Computed values

| Crystal | Symmetry | System | Functional | Remark | Result |
|---|---|---|---|---|---|
| nickel niobate | Cmmm | - | DFT (r2SCAN) | not the ground state | mass density 5.564 g/cm³; mean distance to the closest neighbouring atom 1.948 angstrom; lattice parameter along the a axis 6.579 angstrom; b-axis length 6.663 angstrom; c lattice constant 9.272 angstrom; mean bond length between the Nb site and its 6 nearest neighbours 1.994 angstrom |
| MgAgInSe2S | P1 | P1 order with 56% unlike pairs | hybrid DFT (HSE06) | - | mass density 4.587 g/cm³; mean distance to the closest neighbouring atom 2.507 angstrom; lattice parameter along the a axis 7.282 angstrom; b-axis length 7.283 angstrom; c lattice constant 7.307 angstrom |